DFT results

Crystal  Symmetry  Functional  Result
BaFeC  P4/nmm  r2SCAN+rVV10  orbital-resolved DOS at E_F for Ba 5d (eV⁻¹ per Ba atom) 0.86; orbital-resolved DOS at E_F for Fe 3d (eV⁻¹ per Fe atom) 0.70; orbital-resolved DOS at E_F for C 2p (eV⁻¹ per C atom) 0.11
C₇H₈BNO₂  P2₁2₁2₁  r2SCAN+rVV10  principal EFG component V_zz at the B site -1.19 ×10²¹ V/m²; η_Q(B) 0.72; absolute value of the nuclear quadrupole coupling constant of boron 1.17 MHz; highest NQR transition frequency for B 0.634 MHz; principal EFG component V_zz at the N site -4.41 ×10²¹ V/m²; η_Q(N) 0.03
C₈H₁₄Cl₂Cu₂N₄S₂  P2₁/c  r2SCAN+rVV10  3d-projected electron count per Cu site in the occupied bands 9.7; centre of gravity of the occupied Cu 3d states with respect to the top of the valence band -1.24 eV; 2p-projected electron count per C site in the occupied bands 2.6; centre of gravity of the occupied C 2p states with respect to the top of the valence band -6.23 eV; 2p-projected electron count per N site in the occupied bands 3.6; centre of gravity of the occupied N 2p states with respect to the top of the valence band -6.60 eV
Mg₂Ga₈Al  P4/mmm  r²SCAN  density of states at the Fermi level 0.35 per eV per atom
Mg2TiNbN4  P2/m  r²SCAN  mean atoms-in-molecules (AIM) basin volume for Mg 4.6 Å3; mean atoms-in-molecules (AIM) basin volume for Ti 7.5 Å3; mean atoms-in-molecules (AIM) basin volume for Nb 9.9 Å3; mean atoms-in-molecules (AIM) basin volume for N 13.6 Å3
chromium diselenide (CrSe₂)  R3m  r2SCAN+rVV10  volume per atom 20.2 Å³ per atom
Au₂RuF₈  P1̄  r2SCAN+rVV10  formation energy per atom -1.44 eV per atom
TaNi5Zn4  P4/mmm  r²SCAN  D(E_F) with spin-orbit interaction 0.43 per eV per atom; binding energy per atom relative to free atoms (SOC included) 3.86 eV per atom
SrLa2Zn  P4mm  r²SCAN  NN La–Zn separation 3.20 Å; NN Sr–Zn separation 3.38 Å; La–La nearest-neighbor distance 3.74 Å
K₆BaO₄  P6₃mc  r²SCAN  ab-plane effective electron mass 0.57 mₑ; m_e* along c 0.51 mₑ
Rh2SnBi  P21/c  r²SCAN  4d-projected electron count per Rh site in the occupied bands 8.5; occupied Rh 4d band center relative to the Fermi level -2.44 eV; 5s-projected electron count per Sn site in the occupied bands 1.4; occupied Sn 5s band center relative to the Fermi level -7.75 eV; 5p-projected electron count per Sn site in the occupied bands 2.5; occupied Sn 5p band center relative to the Fermi level -3.34 eV
Rb₃InV₂O₈  P3̄m1  r²SCAN  absolute value of the nuclear quadrupole coupling constant of vanadium 2.40 MHz; highest NQR transition frequency for V 0.515 MHz